With r2SCAN shifted to the HSE06 gap, we obtain for monoclinic Li1 Pa1 S2 Se1 (No. 11) a refractive index n at 21° from [100] (λ = 589 nm) of 3.07, a n_b(589 nm) of 3.59 and an index of refraction at 589 nm for light polarized 15° from the c-axis of 3.97.

With r2SCAN shifted to the HSE06 gap, we obtain for Ca2Fe2N3 (C2/m) an index of refraction at 589 nm for light polarized 32° from the c-axis of 3.00, a refractive index for 589 nm light polarised at an angle of 44° to the b-axis of 3.78 and a refractive index for 589 nm light polarised at an angle of 46° to the b-axis of 3.90.

Calculations on Sr2In3PaSe6 (C2/m) with r2SCAN+rVV10 shifted to the HSE06 gap yield an a-axis refractive index at 589 nm of 3.00, a n_b(589 nm) of 3.01 and a n(589 nm, E ⊥ ab) of 3.38.

With r2SCAN shifted to the HSE06 gap, we obtain for CuPH2Se4 (P1) a refractive index for 589 nm light polarised at an angle of 37° to the b-axis of 2.79, a refractive index n at 34° from [100] (λ = 589 nm) of 2.94 and an index of refraction at 589 nm for light polarized 53° from the c-axis of 3.10.